crystal  symmetry  theory  result
SnP<sub>4</sub>  P2<sub>1</sub>/c  r2SCAN meta-GGA  ε<sub>2</sub>^inter(3 eV) 16; ε<sub>2</sub>^inter(5 eV) 11
MgPt<sub>7</sub>Bi<sub>2</sub>P<sub>2</sub>  I4/mmm  r2SCAN meta-GGA  ε<sub>2</sub>^inter(0.5 eV) 84; ε<sub>2</sub>^inter(0.75 eV) 53; ε<sub>2</sub>^inter(1 eV) 41; ε<sub>2</sub>^inter(1.25 eV) 35; ε<sub>2</sub>^inter(1.5 eV) 36; ε<sub>2</sub>^inter(2 eV) 30